Formula, Space group, Case, Theory, Remark, Result, experiment
Ge1 Mo1 Si1, I4mm, "point defect Mn_Mo, on 1 of 9 sublattice sites", DFT (PBEsol), -, unit-cell edge length a 3.232 Å; unit-cell edge length c 7.983 Å; average distance from the dopant site to its 10 nearest neighbors 2.618 Å; relative change in mean atomic volume -1.112 %, -
zincblende magnesium selenide(110) surface, F-43m, 6.3 Å thick layer, rSCAN, -, surface energy per unit area 0.56 J/m2, -
rhombohedral tetraaluminium tricarbide, -, "neutral point defect Al_i, (0001) biaxial strain ε = +1.5%, 49-atom cell, Al-rich limit", WC, doubtful: it includes the strain energy of another functional's geometry, defect formation energy 3.91 eV, -
Ge1 N2 O1 Si1, Cm, -, MACE-MPA-0+D3(BJ) (machine-learned potential), -, V/N 12.8 Å³/atom, -
millerite (NiS), R3m, "(11-20) surface, 18.8 Å film", DFT (LDA), -, vacuum work function 5.22 eV, -
In2BPAs2, I-4m2, "Fe substituting for B, 1 in 5", DFT (PBE), -, unit-cell edge length a 3.969 Å; unit-cell edge length c 17.54 Å; average distance from the dopant site to its 4 nearest neighbors 2.482 Å; relative change in mean atomic volume 1.653 %, -
In2 Ni3 Sb2(001) surface, C2/m, 14.9 Å thick layer, DFT (LDA), -, N(E) within ~0.2 eV of EF 0.395 states/eV per atom, -
A-type Y2O3, P-3m1, -, DFT (PBEsol), -, unit-cell edge length a 3.637 Å; unit-cell edge length c 5.783 Å; mass density 5.660 g cm⁻³; mean distance to the closest neighbouring atom 2.257 Å; minimum distance between any two atoms 2.185 Å, "Y2O3 (bcc, Ia-3): density 5.03 g/cm³"